Calculated properties

Crystal, Space group, Case, Method, Remark, Result
Mo, Im-3m, "free-standing 1.1 nm thick (100) film, 7 atomic layers, with 10.1 Cl atoms/nm² adsorbed in an ordered layer on the top face", PBEsol on rescaled r2SCAN geometries, -, DOS at EF per conductor atom 0.905 states/(eV atom)
RhAl, Pm-3m, "free-standing 0.45 nm thick (100) film, 3 atomic layers, both faces Al-terminated", PBEsol on rescaled r2SCAN geometries, the relaxation wasn't fully converged; functionals differ widely on its moments, "electronic density of states at the Fermi energy, N(EF) 1.16 states/(eV atom)"